a free-standing (111) film of 5 cation layers cut from polar orthorhombic (Pca21) HfO2, polar axis c, 1×2 cell, with 1 × (O²⁻ added on the positive face and O²⁻ taken off on the negative face) per 90 Å² cell | r2SCAN+rVV10 (remark: not checked against measurements) | surface stress σs parallel to the 7.11 Å side of the cell (+ tensile, − compressive): 4.30 N/m | surface stress perpendicular to the 7.11 Å cell edge (tensile positive): 2.91 N/m | unsigned shear surface stress along the cell's 7.11 Å side: 0.06 N/m